Calculated properties

## the gas-phase ion-pair formation e⁻ + MnO(OH) → Mn(OH)⁺ + O⁻ + e⁻
B2GP-PLYP-D3(BJ)//ωB97X-D3(BJ) results
remark: not checked against measurements
0 K thermochemical threshold energy: 9.96 eV

## gas-phase dissociative ionization e⁻ + GaCl2(dmae) → GaCl2 + dmae⁺ (rearranged) + 2 e⁻, dmae: 2-dimethylaminoethoxo
r2SCAN-D4//ωB97X-D3(BJ) results
remark: not checked against measurements
0 K thermochemical threshold energy: 9.60 eV

## gas-phase dissociative electron attachment e⁻ + S(OH)(OiPr) → S(OH)⁻ + OiPr
r2SCAN-D4//ωB97X-D3(BJ) results
remark: not checked against measurements
0 K thermochemical threshold energy: 1.16 eV

## reaction RuCl₃(OH)(g) + e⁻ → RuCl₃(g) + OH⁺(g) + 2e⁻
r2SCAN-D4//ωB97X-D3(BJ) results
remark: not checked against measurements
0 K thermochemical threshold energy: 15.64 eV

## gas-phase EI fragmentation SiHFI₂ + e⁻ → [SiHI₂]⁺ + F + 2e⁻
r2SCAN-D4//ωB97X-D3(BJ) results
remark: not checked against measurements
0 K thermochemical threshold energy: 13.62 eV

## gas-phase dissociative ionization e⁻ + InMe2(SiH3) → InMe(SiH3) + CH3⁺ + 2 e⁻
PBE0-D3(BJ)//ωB97X-D3(BJ) results
remark: not checked against measurements
0 K thermochemical threshold energy: 12.56 eV

## fragmentation of a free ZnF molecule into atomic zinc and the F⁻ anion upon electron capture
ωB97M-V//ωB97X-D3(BJ) results
remark: not checked against measurements
0 K thermochemical threshold energy: -0.45 eV

## the gas-phase dissociative electron attachment e⁻ + SiH3(Me-amd) → SiH2(Me-amd)⁻ + H, Me-amd: N,N'-dimethylacetamidinato
r2SCAN-D4//ωB97X-D3(BJ) results
remark: not checked against measurements
0 K thermochemical threshold energy: 2.27 eV

## the gas-phase dissociative ionization e⁻ + Hf(NMe2)2(OMe) → Hf(NMe2)2⁺ + OCH3 + 2 e⁻
ωB97M-V//ωB97X-D3(BJ) results
remark: not checked against measurements
0 K thermochemical threshold energy: 10.70 eV

## dissociative ionization of gaseous PtCl₃ into PtCl₂ + Cl⁺ + 2 e⁻ by electron impact
r2SCAN-D4//ωB97X-D3(BJ) results
remark: not checked against measurements
0 K thermochemical threshold energy: 15.03 eV

## dissociative ionization of gaseous IrS by electron impact to form Ir⁺ + S + 2 e⁻
B2GP-PLYP-D3(BJ)//ωB97X-D3(BJ) results
remark: not checked against measurements; includes a large, rough spin-orbit shift; a ground state's spin is unsure
0 K thermochemical threshold energy: 13.15 eV

## gas-phase dissociative ionization e⁻ + AlH2(NMe2) → AlH(NMe2) + H⁺ + 2 e⁻
r2SCAN-D4//ωB97X-D3(BJ) results
remark: not checked against measurements
0 K thermochemical threshold energy: 17.07 eV

## O⁻ production by DEA to gas-phase OsOF with OsF as the neutral fragment
B2GP-PLYP-D3(BJ)//ωB97X-D3(BJ) results
remark: not checked against measurements; includes a large, rough spin-orbit shift
0 K thermochemical threshold energy: 4.84 eV

## gas-phase dissociative ionization e⁻ + MgCl(NHtBu) → MgCl + NHtBu⁺ (rearranged) + 2 e⁻
PBE0-D3(BJ)//ωB97X-D3(BJ) results
remark: not checked against measurements
0 K thermochemical threshold energy: 8.03 eV

## gas-phase ion-pair formation e⁻ + CoMe(CO)4 → Co(CO)4⁺ + CH3⁻ + e⁻
r2SCAN-D4//ωB97X-D3(BJ) results
remark: not checked against measurements; the double hybrid and the other functionals disagree; a ground state's spin is unsure
0 K thermochemical threshold energy: 9.90 eV

## reaction SbOCl(g) + e⁻ → SbO⁻(g) + Cl(g)
PBE0-D3(BJ)//ωB97X-D3(BJ) results
remark: not checked against measurements
0 K thermochemical threshold energy: 1.83 eV

## polar dissociation of an isolated InBr₃(CO) molecule to InBr₃⁻ and CO⁺ by electron impact
r2SCAN-D4//ωB97X-D3(BJ) results
remark: not checked against measurements
0 K thermochemical threshold energy: 11.62 eV

## dissociative ionization of gaseous WOCl₃ into WCl₃ + O⁺ + 2 e⁻ by electron impact
ωB97M-V//ωB97X-D3(BJ) results
remark: not checked against measurements
0 K thermochemical threshold energy: 20.65 eV

## reaction B₂Cl₄(g) + e⁻ → BCl₂⁺(g) + BCl₂(g) + 2e⁻, parent molecule: diboron tetrachloride
ωB97M-V//ωB97X-D3(BJ) results
remark: not checked against measurements
0 K thermochemical threshold energy: 11.62 eV

## gas-phase dissociative ionization e⁻ + TaMe3 → TaMe2 + CH3⁺ + 2 e⁻
CCSD(T)//ωB97X-D3(BJ) results
remark: not checked against measurements; a ground state's spin is unsure; spin-contaminated
0 K thermochemical threshold energy: 12.91 eV

## gas-phase dissociative ionization e⁻ + C2HF3 → CF2=CH⁺ + F + 2 e⁻, parent molecule: trifluoroethylene
ωB97M-V//ωB97X-D3(BJ) results
remark: a ground state's spin is unsure
0 K thermochemical threshold energy: 15.29 eV

## the gas-phase dissociative electron attachment e⁻ + InMe(OH2) → In(OH2)⁻ (as loosely held pieces) + CH3
r2SCAN-D4//ωB97X-D3(BJ) results
remark: not checked against measurements
0 K thermochemical threshold energy: 1.48 eV

## gas-phase dissociative electron attachment e⁻ + SnH2(vinyl) → SnH(vinyl) + H⁻
CCSD(T)//ωB97X-D3(BJ) results
remark: not checked against measurements
0 K thermochemical threshold energy: 1.18 eV

## dissociative ionization of gaseous NbBr₄ into NbBr₃ + Br⁺ + 2 e⁻ by electron impact
ωB97M-V//ωB97X-D3(BJ) results
remark: not checked against measurements
0 K thermochemical threshold energy: 15.03 eV